Calculated properties

A Si dangling bond (backed by two Si and one Ge, a centre of the Pb family) with added NH2 near the interface of SiO₂ on Si₀.₇₅Ge₀.₂₅(001) coherently strained to Si (at a depth of 0.9 Å in the Si₀.₇₅Ge₀.₂₅ from interface 1) was studied in HSE06 hybrid DFT (remark: one site in one model; the site was built around H, so may be tight; a lower structure may be missing; not checked against measurements), where its ΔE_pass vs. N₂ and H₂ molecules, Fermi level at the Si₀.₇₅Ge₀.₂₅ midgap (exothermic < 0) equals -2.22 eV and its reaction energy for defect + NH₃ → passivated defect + 1/2 H₂ (negative if exothermic), Fermi level at midgap of Si₀.₇₅Ge₀.₂₅ equals -1.10 eV.